r²SCAN+rVV10 gives OH adsorbed on bare RuO2(110) (coverage 0.85 per nm², intact) (remark: the slab's magnetism is unchecked; the slab's magnetism is probably much exaggerated) a deformation energy of the surface of 0.30 eV, a deformation energy of the adsorbate of 0.00 eV, an interaction energy of the deformed adsorbate and surface of -3.36 eV, a nonlocal dispersion term of the adsorption energy of -0.13 eV, a zero-point energy change on adsorption of 0.13 eV and a highest harmonic wavenumber of the adsorbate of 3682 cm-1.
r²SCAN+rVV10 predicts that BCl$_{3}$ adsorbate on NH$_{2}$/NH-terminated β-Si$_{3}$N$_{4}$(10$\bar{1}$0) (4.5 NH$_{2}$ nm⁻², 4.5 NH nm⁻²) (coverage 0.76 × 10¹⁴ cm⁻², molecular state) has a deformation energy of the surface of 0.65 eV, a deformation energy of the adsorbate of 1.74 eV, an interaction energy of the deformed adsorbate and surface of -4.14 eV, a nonlocal dispersion term of the adsorption energy of -0.34 eV, a zero-point energy change on adsorption of 0.03 eV and a highest harmonic wavenumber of the adsorbate of 923 cm-1.
r²SCAN+rVV10 gives Pt(MeCp)Me3 adsorbed on Ru(0001), with a quarter layer of O in hcp hollows (2×2) (coverage 0.99 × 10¹⁴ cm⁻², molecular state) (remark: partly dissociated, with a bond stretched by over 18%) a deformation energy of the surface of 0.34 eV, a deformation energy of the adsorbate of 4.26 eV, an interaction energy of the deformed adsorbate and surface of -6.15 eV and a nonlocal dispersion term of the adsorption energy of -1.26 eV.
r²SCAN+rVV10 gives O3 adsorbed on hydroxylated tetragonal SrTiO3(001), SrO-ended, with 3.3 OH that bridge two Sr and 3.3 lattice OH per nm² (coverage 0.83 per nm², intact) (remark: the gap nearly closes, so it's sensitive to the cell and method; the real surface's reconstruction is left out; the surface is metastable, as it has a lower form; at best metastable, as a reacted form is lower in r2SCAN+rVV10) a deformation energy of the surface of 0.47 eV, a deformation energy of the adsorbate of 0.19 eV, an interaction energy of the deformed adsorbate and surface of -1.68 eV, a nonlocal dispersion term of the adsorption energy of -0.19 eV, a zero-point energy change on adsorption of 0.02 eV and a highest harmonic wavenumber of the adsorbate of 1064 cm-1.
r²SCAN+rVV10 gives SiH$_{2}$Cl$_{2}$ adsorption on the pristine 2×1 diamond(100) surface with symmetric dimers (coverage 0.99 × 10¹⁴ cm⁻², molecular state) (remark: a lower magnetic state wasn't used; at best metastable, as a reacted form is lower in r2SCAN+rVV10) a deformation energy of the surface of 0.00 eV, a deformation energy of the adsorbate of 0.00 eV, an interaction energy of the deformed adsorbate and surface of -0.41 eV, a nonlocal dispersion term of the adsorption energy of -0.31 eV, a zero-point energy change on adsorption of 0.01 eV and a highest harmonic wavenumber of the adsorbate of 2286 cm-1.